First-principles data

Sn atom at the Σ3 twist boundary on the (110) plane of bcc Mo, one solute per 0.84 nm² of GB, occupying the most loosely packed Mo site; r2SCAN (remark: this method missed its lab check); segregation energy relative to a substitutional site in bulk Mo (negative = favorable segregation) -0.06 eV